1. ordered In$_{0.25}$Ga$_{0.75}$P$_{0.25}$Sb$_{0.75}$ (P1): DFT (PBEsol) (remark: doubtful: it relaxed to a cell whose proportions differ from the given one's by over 8%; without LO-TO splitting) highest-frequency Γ mode without LO–TO splitting 310 1/cm
2. ScZrTaO$_6$ (P4$_2$nm): SevenNet-l3i5 (machine-learned potential) (remark: without LO-TO splitting) highest-frequency Γ mode without LO–TO splitting 785 1/cm
3. Sn$_3$Ge$_4$ (C2/m): DFT (PBEsol) (remark: without LO-TO splitting) highest-frequency Γ mode without LO–TO splitting 255 1/cm
4. NbNi$_2$Al$_3$ (P4/mmm): WC (remark: without LO-TO splitting) highest-frequency Γ mode without LO–TO splitting 369 1/cm
5. Zr$_3$C (R$\bar{3}$m): PET-MAD-S 1.6 (machine-learned potential) (remark: without LO-TO splitting) highest-frequency Γ mode without LO–TO splitting 498 1/cm
6. Nb$_4$V$_2$C$_3$ (P31m): MACE-MPA-0 (machine-learned potential) (remark: without LO-TO splitting) highest-frequency Γ mode without LO–TO splitting 609 1/cm
7. NbV$_6$Mo$_2$ (C2/m): DFT (PBEsol) (remark: without LO-TO splitting) highest-frequency Γ mode without LO–TO splitting 281 1/cm
8. In$_4$GeS$_3$ (Pmmn): DFT (PBEsol) (remark: without LO-TO splitting) highest-frequency Γ mode without LO–TO splitting 257 1/cm
9. Fe2Co5Si (Pbam): PET-OMat-S (machine-learned potential) (remark: without LO-TO splitting) highest-frequency Γ mode without LO–TO splitting 383 1/cm
10. Ni$_7$Cu$_2$ (P$\bar{6}$2m): r2SCAN meta-GGA (remark: without LO-TO splitting) highest-frequency Γ mode without LO–TO splitting 290 1/cm
11. BaMgAgGe$_2$ (I$\bar{4}$m2): DFT (PBEsol) (remark: without LO-TO splitting) highest-frequency Γ mode without LO–TO splitting 250 1/cm
12. Hf$_2$Se$_3$ (C2/c): DFT (PBEsol) (remark: without LO-TO splitting) highest-frequency Γ mode without LO–TO splitting 240 1/cm
13. Hf$_4$NbN$_4$ (I4/m): DFT (PBEsol) (remark: without LO-TO splitting) highest-frequency Γ mode without LO–TO splitting 587 1/cm
14. Ti$_2$Pt$_3$ (Cmcm): DFT (PBEsol) (remark: without LO-TO splitting) highest-frequency Γ mode without LO–TO splitting 293 1/cm
15. Sc3Pt3CuGe2 (P-62m): PET-MAD-S 1.6 (machine-learned potential) (remark: without LO-TO splitting) highest-frequency Γ mode without LO–TO splitting 266 1/cm
16. Ti$_5$Co$_4$Al (P4/mmm): DFT (PBEsol) (remark: without LO-TO splitting) highest-frequency Γ mode without LO–TO splitting 316 1/cm
17. Ba$_8$Au$_2$P (C2/m): MACE-MPA-0 (machine-learned potential) (remark: without LO-TO splitting) highest-frequency Γ mode without LO–TO splitting 190 1/cm
18. Nb4VC5 (C2/m): MACE-MPA-0 (machine-learned potential) (remark: without LO-TO splitting) highest-frequency Γ mode without LO–TO splitting 659 1/cm
19. Cu$_4$Zn$_3$Al$_2$ (P$\bar{3}$m1): DFT (PBEsol) (remark: without LO-TO splitting) highest-frequency Γ mode without LO–TO splitting 291 1/cm
20. Zr$_3$RhGa$_5$ (P$\bar{6}$2m): DFT (PBEsol) (remark: without LO-TO splitting) highest-frequency Γ mode without LO–TO splitting 242 1/cm
21. NiPS (Pca21): MACE-MPA-0 (machine-learned potential) (remark: without LO-TO splitting) highest-frequency Γ mode without LO–TO splitting 377 1/cm
22. ordered Ba$_{0.5}$Sr$_{0.5}$Cl$_2$ (R$\bar{3}$m): DFT (PBEsol) (remark: without LO-TO splitting) highest-frequency Γ mode without LO–TO splitting 176 1/cm
23. Sc$_4$ZrZn (P4/mmm): DFT (PBEsol) (remark: without LO-TO splitting) highest-frequency Γ mode without LO–TO splitting 192 1/cm
24. FeCo$_4$Al$_5$ (P4/mmm): DFT (PBEsol) (remark: without LO-TO splitting) highest-frequency Γ mode without LO–TO splitting 421 1/cm
25. ordered Mg$_{0.4}$Cd$_{0.6}$S$_{0.2}$Te$_{0.8}$ (R3m): DFT (PBEsol) (remark: without LO-TO splitting) highest-frequency Γ mode without LO–TO splitting 290 1/cm
26. tetragonal WTl₂Br₆ (I4/m): DFT (PBEsol) (remark: without LO-TO splitting) highest-frequency Γ mode without LO–TO splitting 216 1/cm
27. Sc6Sn2Si (P-62m): PET-OMAD-S (machine-learned potential) (remark: without LO-TO splitting) highest-frequency Γ mode without LO–TO splitting 342 1/cm
28. ScPd$_2$In$_2$ (P$\bar{3}$m1): PET-OMAD-S (machine-learned potential) (remark: without LO-TO splitting) highest-frequency Γ mode without LO–TO splitting 223 1/cm
29. Y$_5$IrZn$_4$ (P4/mmm): SevenNet-l3i5 (machine-learned potential) (remark: without LO-TO splitting) highest-frequency Γ mode without LO–TO splitting 186 1/cm
30. Ta$_4$Rh$_5$In (P4/mmm): DFT (PBEsol) (remark: without LO-TO splitting) highest-frequency Γ mode without LO–TO splitting 201 1/cm
31. Ca$_2$WO$_5$ (C2): SevenNet-0 (machine-learned potential) (remark: doubtful: it relaxed to a cell whose proportions differ from the given one's by over 8%; without LO-TO splitting) highest-frequency Γ mode without LO–TO splitting 762 1/cm
32. Y$_2$ScIn$_3$Se$_6$ (C2/m): DFT (PBEsol) (remark: without LO-TO splitting) highest-frequency Γ mode without LO–TO splitting 228 1/cm